First-principles data

trigonal CaH2O2 [P-3m1], neutral H vacancy defect, 70 atoms per supercell, pure elements as reference
functional: PET-OMat-S+D3(BJ) (machine-learned potential)
formation energy E_f: 2.01 eV

trigonal Cd2Zn2S3Se [P3m1], neutral interstitial Xe atom, 32 atoms per supercell, pure elements as reference
functional: LDA
remark: doubtful: it includes the strain energy of another functional's geometry
formation energy E_f: 4.01 eV

monoclinic Hf5S5Se3Te2 [Cm], neutral S vacancy defect (site 3 of 5), 30 atoms per supercell, pure elements as reference
functional: optB88-vdW
remark: doubtful: it includes the strain energy of another functional's geometry
formation energy E_f: 4.60 eV

orthorhombic Ti4NiAgAl6 [Imm2], neutral Al vacancy defect (site 2 of 6), 24 atoms per supercell, pure elements as reference
functional: r²SCAN
formation energy E_f: 1.98 eV

hexagonal Mg3Y3CuGe2 [P-62m], neutral interstitial H atom, 27 atoms per supercell, pure elements as reference
functional: PBEsol
formation energy E_f: -0.35 eV

orthorhombic CsClF2 [Pnnm], neutral F vacancy defect, 32 atoms per supercell, pure elements as reference
functional: r2SCAN+D3(BJ)
formation energy E_f: 2.25 eV

orthorhombic Mg4STe3 [Pmm2], neutral Mg vacancy defect (next to 4 Te), 32 atoms per supercell, pure elements as reference
functional: MS1
remark: doubtful: it includes the strain energy of another functional's geometry
formation energy E_f: 4.17 eV

monoclinic In7GaSe7S [Pm], neutral In vacancy defect (site 5 of 7), 32 atoms per supercell, pure elements as reference
functional: PBEsol+D3(BJ)
remark: doubtful: it includes the strain energy of another functional's geometry
formation energy E_f: 2.69 eV